Calculated properties

When Re2MoTi (Fm-3m) is calculated with DFT-r2SCAN, the magnetic moment per atom is 0.00 μ_B/atom.

We ran DFT-r2SCAN on AlBe2Th2Si (Imm2) and found that its magnetic moment per atom is 0.00 μ_B/atom.

When K3Al2V3O12 (Ia-3d) is calculated with DFT-r2SCAN, the magnetic moment per atom is 0.00 μ_B/atom.

We ran r2SCAN+rVV10 on Na3LuI6 (C2) and found that its magnetic moment per atom is 0.00 μ_B/atom.

When IrLaGeO (P4/nmm) is calculated with DFT-r2SCAN, the magnetic moment per atom is 0.00 μ_B/atom.

We ran DFT-r2SCAN on Zn4Ag2PdYb2 (P1) and found that its magnetic moment per atom is 0.00 μ_B/atom.

When antimony sulfochloride (Pnma) is calculated with HSE06+D3, the magnetic moment per atom is 0.00 μ_B/atom.

We ran DFT-r2SCAN on BiHgSrH (P3m1) and found that its magnetic moment per atom is 0.00 μ_B/atom.